compound; symmetry; system; functional; remark; result
yttrium gallium hydride YGaH6; R-3m; under biaxial strain of +1% in the (0001) plane; PET-OMAD-S (machine-learned potential); -; "elastic strain energy 0.850 meV atom⁻¹; average in-plane normal stress (+ tensile, − compressive) 1.664 GPa"
SrCa3S4; P4/mmm; -; GGA-PBEsol; without LO-TO splitting; highest-frequency Γ mode without LO–TO splitting 285 cm⁻¹